Computed values

Within RPBE//r²SCAN+rVV10, the reaction Zr-O-H* + Sn(NMe2)4 → Zr-O-Sn(NMe2)3* + HNMe2 (next cycle's ligand exchange; following O-H* + ZrCl4 → O-ZrCl3* + HCl and then O-ZrCl3* + H2O → O-ZrCl2(OH)* + HCl and then O-ZrCl2(OH)* + H2O → O-ZrCl(OH)2* + HCl and then O-ZrCl(OH)2* + H2O → O-Zr(OH)3* + HCl; the grafted Zr is bonded to one O and one OH of the surface) on α-cristobalite SiO2(101) with a single-silanol density of 4.9 nm⁻² (1.63 nm² cell) (remark: r2SCAN+rVV10 missed its lab check on barriers; a barrierless path may exist) is found to have a transition-state energy above the adsorbed reactants of 0.05 eV, an E(TS) − E(separated reactants) of 0.12 eV, a reverse activation energy relative to the adsorbed products of 0.37 eV and a maximum rise in energy from any state to a later one on the full reaction and desorption profile of 0.26 eV.